r²SCAN predicts that an O_{i} center in Nb4N3 in I4/mmm, #139 (ground-state site, O displaces host N from its site, 6-fold Nb coordination, ejected N off the lattice) has a minimum O-Nb distance of 2.25 angstrom and an off-centre distance of oxygen from the closest ideal nitrogen site (vacated) of 0.06 angstrom.